DFT results

W₂NbS₃Te₃ (space group Cm) by vdW-DF → density of states within about 0.4 eV of the Fermi level 0.349 states/eV per atom